Calculated properties

Within r2SCAN+rVV10, a surface O atom (bonded to O and 2 Ti; 1.5 Å below the adsorbate-free surface's top heavy atom) beside reacted XeF2 (split into Xe (with no bond to the surface) and 2 × F (on Ti)) on hydroxylated anatase TiO2(001), with 4.7 terminal OH per nm² (coverage 0.78 per nm²) (remark: the real surface's full reconstruction is left out; other products may be lower) is found to have a r(O-O) of 1.44 Å, a minimum O–Ti bond length of 1.87 Å and a longest O–Ti bond length of 2.39 Å. Within RPBE at r2SCAN's lattice, Ti_Zr-Oᵢ in baddeleyite (zirconia) (charge +1, C1 symmetry) is found to have an O–O bond length at the defect of 1.395 Å.